BN (space group F-43m, No. 216) by LDA → magnetic moment per atom 0.00 μB/atom
ZnWMoN4 (space group R3m) by r²SCAN → magnetic moment per atom 0.00 μB/atom
(OF2)(CF4) (space group P21, No. 4) by HSE06+D3 → magnetic moment per atom 0.00 μB/atom
K2NiF5 (space group P4/mmm) by r²SCAN+U → magnetic moment per atom 0.00 μB/atom
TiTeO4 (space group Pna21, No. 33) by r²SCAN → magnetic moment per atom 0.00 μB/atom
Cu5Sc3Se7 (space group P3) by r²SCAN+rVV10 → magnetic moment per atom 0.00 μB/atom
Co4Zn9 (space group I-43m, No. 217) by r²SCAN → magnetic moment per atom 0.49 μB/atom
Ac3ThBi4 (space group Pm-3m) by r²SCAN → magnetic moment per atom 0.00 μB/atom
BeSb2 (space group I41/amd, No. 141) by r²SCAN → magnetic moment per atom 0.00 μB/atom
bct Sn (space group I4/mmm) by r²SCAN+rVV10 → magnetic moment per atom 0.00 μB/atom
Ru3PdIn4 (space group Im-3m, No. 229) by r²SCAN+rVV10 → magnetic moment per atom 0.00 μB/atom
ZnTeSe2 (space group I-43m, No. 217) by r²SCAN → magnetic moment per atom 0.00 μB/atom
KAuO2 (space group Pmmm, No. 47) by r²SCAN → magnetic moment per atom 0.00 μB/atom
Sc3P2S (space group P-3m1) by r²SCAN → magnetic moment per atom 0.00 μB/atom
Cu3TeSe2 (space group Imm2, No. 44) by GGA-PBEsol → magnetic moment per atom 0.00 μB/atom
KGaTe2 (space group Cc, No. 9) by r²SCAN+rVV10 → magnetic moment per atom 0.00 μB/atom